Calculated properties

formula	symmetry	case	theory	remark	result
monoclinic hafnia	-	Sn substitutional on Hf (Sn(Hf)), charge +1, spin 1/2, about C1 symmetry, nucleus: O with 1 Sn at 2.03 Å and 2 Hf at 2.05 to 2.15 Å, 2.73 Å from the atom with the most spin	PBEsol on HSE06 geometries	-	¹⁷O Fermi contact term -2.73 MHz; anisotropic ¹⁷O hyperfine coupling constant b (A∥ = a + 2b) -7.61 MHz; eQV_zz/h at the ¹⁷O nucleus -2.55 MHz; Voronoi atomic spin population ρ 0.047 electrons
hafnon (hafnium silicate)	-	pair made of interstitial H and a N substitutional on O (Hᵢ–N(O)), charge -1, spin 1/2, about C1 symmetry, nucleus: O with 1 Si at 1.61 Å and 2 Hf at 2.21 Å, 2.21 Å from the atom with the most spin	PBEsol on HSE06 geometries	this charge is never the stable one; not a gapped ground state in this method	¹⁷O Fermi contact term 2.06 MHz; anisotropic ¹⁷O hyperfine coupling constant b (A∥ = a + 2b) -0.60 MHz; eQV_zz/h at the ¹⁷O nucleus -2.31 MHz; Voronoi atomic spin population ρ 0.025 electrons
α-quartz silica	-	pair made of a N substitutional on O and a Mg substitutional on Si (N(O)–Mg(Si)), charge +2, spin 1/2, about C1 symmetry, nucleus: O with 2 Si at 1.60 to 1.63 Å, 3.7 Å from the atom with the most spin	PBEsol on HSE06 geometries	-	¹⁷O Fermi contact term -2.77 MHz; anisotropic ¹⁷O hyperfine coupling constant b (A∥ = a + 2b) -0.50 MHz; eQV_zz/h at the ¹⁷O nucleus -5.28 MHz; Voronoi atomic spin population ρ 0.002 electrons
InGaZnO4	P2/m	Si on Ga's site next to interstitial O, Ga and Zn ordered in rows, charge 0, spin 1/2, about C1 symmetry, nucleus: O with 2 Ga at 1.86 to 2.10 Å and 2 Zn at 1.93 to 2.01 Å, 4.61 Å from the atom with the most spin	r²SCAN on HSE06 geometries	this charge is never the stable one; in a test radical the isotropic part was over 25% off the all-electron value	¹⁷O Fermi contact term -9.46 MHz; anisotropic ¹⁷O hyperfine coupling constant b (A∥ = a + 2b) -4.88 MHz
monoclinic ordered Hf₀.₅Zr₀.₅O₂	Pc	C substitutional on O (C(O)), polar orthorhombic phase, Hf and Zr in alternate (001) planes, charge +3, spin 1/2, on the O site with 2 Hf and 2 Zr at a mean 2.19 Å, about C1 symmetry, nucleus: O with 2 Zr at 2.12 to 2.30 Å and 2 Hf at 2.12 to 2.33 Å, 2.76 Å from the atom with the most spin	PBEsol on HSE06 geometries	-	¹⁷O Fermi contact term -10.7 MHz; anisotropic ¹⁷O hyperfine coupling constant b (A∥ = a + 2b) -4.97 MHz; Voronoi atomic spin population ρ 0.036 electrons
alpha-aluminum oxide	R3̄c	pair made of a vacant O site and a F substitutional on O (Va(O)–F(O)), charge 0, spin 1/2, about C1 symmetry, nucleus: O with 4 Al at 1.85 to 2.02 Å, 3.05 Å from the atom with the most spin	HSE06	-	¹⁷O Fermi contact term -40.5 MHz; anisotropic ¹⁷O hyperfine coupling constant b (A∥ = a + 2b) -5.39 MHz; eQV_zz/h at the ¹⁷O nucleus 2.58 MHz; EFG asymmetry (V_xx − V_yy)/V_zz 0.48; Voronoi atomic spin population ρ 0.039 electrons; site-projected net spin of s character (PAW sphere) 0.004 electrons
monoclinic zirconium dioxide	P2₁/c	Fe substitutional on Zr (Fe(Zr)), charge +2, spin 3, about C1 symmetry, nucleus: O with 1 Fe at 2.06 Å and 3 Zr at 2.12 to 2.24 Å, 2.06 Å from the atom with the most spin	HSE06	-	¹⁷O Fermi contact term -11.4 MHz; anisotropic ¹⁷O hyperfine coupling constant b (A∥ = a + 2b) -2.85 MHz; eQV_zz/h at the ¹⁷O nucleus -1.88 MHz; EFG asymmetry (V_xx − V_yy)/V_zz 0.27; Voronoi atomic spin population ρ 0.118 electrons; site-projected net spin of s character (PAW sphere) 0.009 electrons
B4 zinc oxide	-	pair made of a vacant Zn site and a F substitutional on O (Va(Zn)–F(O)), charge +1, spin 1, about Cs symmetry, nucleus: O with 4 Zn at 1.95 to 1.98 Å, 3.03 Å from the atom with the most spin, mean of 2 alike	r²SCAN on HSE06 geometries	in a test radical the isotropic part was over 25% off the all-electron value	¹⁷O Fermi contact term -1.90 MHz; anisotropic ¹⁷O hyperfine coupling constant b (A∥ = a + 2b) -3.34 MHz
bixbyite In2O3	Ia-3	interstitial O, charge +1, spin 1/2, about C1 symmetry, nucleus: O with 1 O at 1.32 Å and 2 In at 2.20 to 2.27 Å, 1.32 Å from the atom with the most spin	DD-PBE0 on HSE06 geometries	-	¹⁷O Fermi contact term -33.3 MHz; anisotropic ¹⁷O hyperfine coupling constant b (A∥ = a + 2b) -70.5 MHz; eQV_zz/h at the ¹⁷O nucleus -14.4 MHz; Voronoi atomic spin population ρ 0.393 electrons